Calculated properties

Compound, Symmetry, Case, Functional, Remark, Result
WBr5(g) + 5/3 NH3(g) → W(s) + 5/6 N2(g) + 5 HBr(g), -, -, optB88-vdW//rev-vdW-DF2, "this method missed its lab check, putting depositions too far uphill", electronic contribution to the reaction energy 2.59 eV; ΔG at 200 °C with each gas at 1 bar 0.05 eV; ΔG at 300 °C with each gas at 1 bar -0.35 eV; ΔG at 400 °C with each gas at 1 bar -0.76 eV
O vacancy with added Cl near the Al2O3/As-terminated In0.5Ga0.5As(001) interface, -, "1.0 Å into amorphous Al2O3 from interface 1, the upper As-terminated In0.5Ga0.5As(001) face against Al2O3", HSE06, one site in one model; includes a wider rearrangement of the stack; not checked against measurements, "passivation reaction energy relative to Cl2 molecules, with the Fermi level at In0.5Ga0.5As midgap (negative if exothermic) -0.89 eV; passivation reaction energy (negative if exothermic) from HCl, releasing 1/2 H2, Fermi level at mid-gap of In0.5Ga0.5As 0.09 eV"
bare GaAs(110), -, "O atom (bonded to C) of intact adsorbed CO, coverage 0.74 per nm²", PBEsol ΔSCF on r2SCAN+rVV10 geometries, "its lab check passed, but had no case like this; less sure, as electrons probably drifted into a level that the hole pulls down", "O 1s core ionization energy (relative to the vacuum level of the surface with no adsorbate, calibrated using one experimental peak) 539.05 eV"
α-Ga2O3 (R-3c) with Hf on 6.25% of the Ga sites (2.6×10²¹ cm⁻³), -, "periodic array of neutral dopants, at the undoped r2SCAN lattice, no spin-orbit coupling", r2SCAN, not checked against measurements, "center of the conduction-band Hf d level relative to the valence band edge 6.31 eV; minimum energy E_min of the Hf d-derived band in the CB (vs. VBM) 6.03 eV; high-energy edge of the hafnium d level in the conduction band, measured from the top of the valence band 6.70 eV; Hf d-level occupancy (level in the CB) 0.0 %; dopant (Hf) contribution to the Hf d level within the conduction band (CB) 62 %"
vapor-phase exchange reaction [Cu(acac)2] + SiCl4 → [Cu(acac)Cl] + SiCl3OC(CH3)(CHC(CH3)(O)), -, acac: acetylacetonate, r2SCAN-D4//ωB97X-D3(BJ), not checked against measurements, "H(TS) − H(separated reactants) at 298 K, doublet path, step 2 of 2 34.8 kJ mol⁻¹"
TiSi2, Cmcm, "B migration by the interstitial mechanism, on the way B takes a site of Si and pushes that atom out", r2SCAN, "not checked against measurements; one hop wasn't confirmed by a DFT saddle, so a barrier may be higher; reaching this path from the most stable site may cost more", migration barrier for 3D diffusion without ZPE correction 1.70 eV; activation barrier for 3D migration including zero-point vibrational energy 1.64 eV
"acetylacetone (enol) adsorbed on fluorinated monoclinic ZrO2(001), with 7.5 bridging F per nm²", -, "coverage 0.93 per nm², intact", HSE06-D3//r2SCAN+rVV10, not checked against measurements, adsorption energy (negative if bound) -1.46 eV
gas-phase reaction Ru(dmpd)2 + Si(OH)(NH2)3 → Ru(OSi(NH2)3)(dmpd) + Hdmpd, -, "second reactant: a molecular model of a silanol on nitride; surface modeled: silicon nitride; Hdmpd: 2,4-dimethyl-1,3-pentadiene, dmpd: 2,4-dimethylpentadienyl", ωB97X-D3(BJ), -, length of the newly formed H–C bond in the second product 1.10 angstrom; second-product Mayer bond order for the newly created H–C bond 0.96
"cleavage by OH⁻ with N(CH3)4⁺ of the Si–O bond of Si(NH2)2(OH)–OSiH3, a silicon oxynitride cluster, in aqueous medium", -, "extra explicit H2O: 3, etchant: 1 mol/L, preassociated, mechanism: associative", ωB97M-V/SMD//B3LYP-D4, this method missed its lab check, "in vacuo electronic energy contribution to the free energy of activation at 25 °C 68.9 kJ mol⁻¹; continuum solvation contribution to the Gibbs energy of activation at 25 °C -14.2 kJ mol⁻¹; zero-point component ΔE_ZPE of the Gibbs activation energy at 25 °C -7.7 kJ mol⁻¹; ΔH‡_thermal (25 °C, excl. ZPE) -0.2 kJ mol⁻¹; entropy term (-TΔS) of the free energy barrier at 25 °C 1.1 kJ mol⁻¹"
"H_i defect in amorphous Sn-Zn oxide, cation ratio Sn:Zn = 2:1", -, "site-averaged, EF at the CBM, relative to ½H2", r2SCAN, "a learned potential made the glass; not checked against measurements; some of its traps are shallow in r2SCAN, and may ionise in a larger cell", "E_form, charge state -1 0.63 eV"
RuAl, Pm-3m, "site-exchange disorder, S = 0.00, where S = 1 is full order and S = 0 a random alloy, magnetic moments started ferromagnetic", LDA on PBEsol geometries, "a cell changed shape, which a film might not allow; it may no longer have this structure; relaxed without spin", average magnitude of the atomic magnetic moments 0.00 Bohr magnetons; max. abs. site magnetic moment 0.00 Bohr magnetons
Ga-Zn-O in the amorphous phase (Ga:Zn at. ratio 1:1), -, "O atom (bonded to 1 Ga and 2 Zn; 3.07 Å from the defect) at an O vacancy (charge 0; the missing O was bonded to 2 Ga and 1 Zn; nearest metals Ga at 1.4 Å, Zn at 1.9 Å, Ga at 2.0 Å, Ga at 3.3 Å and Ga at 3.4 Å)", r2SCAN, such values missed their lab check; a learned potential made the glass, ¹⁷O quadrupole coupling C_Q (eQV_zz/h) 4.68 MHz; asymmetry parameter of the nuclear quadrupole interaction 0.81
P, Cmce, "black phosphorus structure, a < c < b, uniaxial tension along [001], other stresses relaxed", r2SCAN+rVV10, -, lateral strain in the [100] direction at 1% elongation -0.2 %; lateral strain in the [100] direction at 2.5% elongation -0.4 %; lateral strain in the [100] direction at 5% elongation -0.8 %; lateral strain in the [100] direction at 7.5% elongation -1.1 %; lateral strain in the [100] direction at 10% elongation -1.3 %; lateral strain in the [100] direction at 12.5% elongation -1.6 %
uncovered In0.5Ga0.5As (110) crystal face, -, "etch step *GaBr2 + HBr(g) → *GaBr2-Br + H (on 1 As), where Br is shared with In (HBr splitting its H-Br bond; once the site has reacted with 2 HBr), simulation box with 1.46 nm² in-plane area", HSE06-D3(BJ)//r2SCAN+rVV10, not checked against measurements; the alloy is an ordered stand-in, adsorption energy ΔE_ads of the unreacted species (more negative = more strongly bound) -0.53 eV; product energy minus the sum of the isolated reactant energies -0.92 eV
hydroxyl-terminated wurtzite ZnO(0001) with bridging OH at a surface density of 5.6 nm⁻², -, "surface Zn atom (bonded to 3 O, and to N of the adsorbate; 1.2 Å below the adsorbate-free surface's top heavy atom) beside intact adsorbed SiMe3(NMe2), 0.92 nm⁻² coverage", HSE06 ΔSCF on r2SCAN+rVV10 geometries, "its lab check passed, but had no case like this; the slab has an unscreened polarization field; the slab's own field lowers the top's lines by roughly 0.2 eV against the substrate's; a bond of the surface opens", Zn 2p3/2 binding energy shift relative to the substrate peak 0.82 eV
alpha-quartz SiO2, P3221, "Zr_Si-O_i complex, charge -1, spin 1/2, about C1 symmetry, nucleus: Si with 4 O at 1.59 to 1.63 Å, 2.92 Å from the atom with the most spin", r2SCAN on HSE06 geometries, -, local spin population from Voronoi analysis 0.000 electrons
Ru(Me-amd)2(CO)2 adsorbed on Ru/Si-terminated CsCl-type RuSi(110), -, "Me-amd: N,N'-dimethylacetamidinate", rev-vdW-DF2, -, ZPE change on adsorption 0.06 eV; net Bader charge of the adsorbate -0.21 e; adsorption-induced work function shift Δφ for a surface area of 1.7 nm² per adsorbate -1.43 eV
gaseous GaCl2(OtBu), -, name: (tert-butoxo)dichlorogallium, G0W0@ωB97X-D3(BJ)//ωB97X-D3(BJ), not checked against measurements, "electron binding energy of occupied level 8, numbered downward from the highest with degenerate levels taken together 13.7 eV; electron binding energy of occupied level 9, numbered downward from the highest with degenerate levels taken together 14.4 eV; electron binding energy of occupied level 10, numbered downward from the highest with degenerate levels taken together 15.2 eV; electron binding energy of occupied level 11, numbered downward from the highest with degenerate levels taken together 15.8 eV; electron binding energy of occupied level 12, numbered downward from the highest with degenerate levels taken together 16.5 eV; electron binding energy of occupied level 13, numbered downward from the highest with degenerate levels taken together 18.9 eV"
bare (110)-oriented RuO2 surface, -, "ordered monolayer of the alcohol C8H18O (R-OH → RO* + H*, R = octyl, H* on a surface anion), surface density 2.55 molecules per nm², 1 in each cell", r2SCAN+rVV10 on rev-vdW-DF2 geometries, not checked against measurements; r2SCAN+rVV10's magnetism here may be an artefact, φ (uncoated substrate) 5.60 eV
corundum (Al2O3), -, "F_O-Hf_Al complex, charge -1, spin 1/2, about C1 symmetry, nucleus: Hf with 5 O at 2.05 to 2.37 Å and 1 F at 2.11 Å, part of the defect and with the most spin", DD-PBE0 on HSE06 geometries, "hardly checked against measurements for such a metal; the orbital term is left out, and may be large; the isotropic part lacks core polarization", isotropic hyperfine coupling constant of ¹⁷⁷Hf 12.5 MHz; ¹⁷⁷Hf anisotropic hyperfine parameter b (A∥ = a + 2b) -17.7 MHz
Si-N cleavage by F⁻(aq) + NH4⁺(aq) in Si(NH2)2(OH)-N(SiH3)2 (SiN cluster model), -, "explicit solvation by 3 extra waters, 1 molar etchant in preassociated form, associative channel, distinct from the lowest channel identified", r2SCAN-D4/SMD//B3LYP-D4, this method missed its lab check; ωB97M-V's Si-N barriers are far below those from measured etch rates, ΔG‡ at 25 °C (maximum rise in G from the reactants or any prior minimum) 84.4 kJ mol⁻¹
reaction [Pd(C2H8N2)(H2O)2]²⁺ + C2H8N2 ⇌ [Pd(C2H8N2)2]²⁺ + 2 H2O in aqueous solution, -, "ligand, in any protonation state: ethylenediamine", ωB97M-V/SMD//B3LYP-D4 with no outer waters, this method missed its lab check; the method's mean absolute error on like measurements is 9.3 log units, log stability constant (log₁₀ K) at 25 °C 24.7; standard Gibbs energy of reaction (ΔrG°) at 25 °C -140.7 kJ mol⁻¹
amorphous-phase Ga2O3, -, "O atom (neighbours Ga at 1.82 Å (which has 5 O), Ga at 1.82 Å (4 O), Ga at 1.93 Å (5 O)), quenched, defect-free, sample ID 7, 1 eV broadening applied, energy calibrant: measured ZnO peak", LAK with a full core hole on r2SCAN geometries, such values missed their lab check; a learned potential made the glass, "O K-edge absorption threshold (taken at a cross-section of 0.25 Mb) 533.12 eV; centroid energy of the O K-edge absorption spectrum between 528 and 548 eV 539.19 eV; 1st peak energy in O K-XANES (of 3 peaks) 534.5 eV; energy of the 2nd of 3 maxima in the oxygen K-edge X-ray absorption spectrum 538.1 eV; E_peak (O K-edge absorption, peak 3 of 3) 543.7 eV"
amorphous In-Ga oxide (In:Ga = 1:5), -, "O atom (neighbours Ga at 1.88 Å (which has 5 O), Ga at 1.91 Å (4 O), Ga at 2.00 Å (4 O); 2.5 Å from the defect) at interstitial H (charge -1; as H on metal; nearest metals Ga at 1.6 Å, Ga at 2.3 Å, Ga at 2.4 Å, Ga at 2.8 Å and Ga at 3.0 Å)", HSE06 ΔSCF on r2SCAN geometries, "not checked against measurements; a learned potential made the glass; usually not the lowest form at this charge; without the cell's charged background, about 0.2 eV higher per unit of positive charge", XPS chemical shift ΔEb of the O 1s level relative to its mean in the defect-free film -0.53 eV